Calculated properties

tin in I41/amd, β-tin type, [100] shear on (010), remaining stresses relaxed to zero
functional: r2SCAN
strain energy (at 1.4% shear strain): 0.5 meV/atom
strain energy (at 3.5% shear strain): 3.2 meV/atom
strain energy (at 7% shear strain): 12.5 meV/atom
strain energy (at 10.5% shear strain): 26.9 meV/atom
strain energy (at 12.2% shear strain): 35.5 meV/atom
strain energy (at 14% shear strain): 44.7 meV/atom

monoclinic hafnia, substitutional C impurity at the O site neighboring a substitutional Nb impurity at the Hf site, energetically preferred configuration in each charge state
functional: HSE06
remark: the supercell may bias an open shell's anisotropy; not checked against measurements
change in formation energy at a hydrostatic volume change of -1.5% (charge -2, Fermi level at the valence band top): 134 meV
change in formation energy at a hydrostatic volume change of +1.5% (charge -2, Fermi level at the valence band top): -93 meV
change in formation energy at -2% biaxial strain in the (001) plane (charge -2, Fermi level at the valence band top): 294 meV
change in formation energy at +2% biaxial strain in the (001) plane (charge -2, Fermi level at the valence band top): -209 meV
change in formation energy at -1% strain under uniaxial stress along [100] (charge -2, Fermi level at the valence band top): 111 meV
change in formation energy at +1% strain under uniaxial stress along [100] (charge -2, Fermi level at the valence band top): -106 meV